ordered Mg0.5Cd0.5O in No. 115
functional: RPBE
volume per atom: 15 Å³ per atom